DFT results

CoMo2 (Fmmm, orthorhombic) | vdW-DF-cx (remark: without LO-TO splitting) | maximum zone-center phonon frequency (no LO-TO splitting): 267 cm-1
MoAg (Pm-3m) | PET-OMat-S (machine-learned potential) (remark: without LO-TO splitting) | maximum zone-center phonon frequency (no LO-TO splitting): 166 cm-1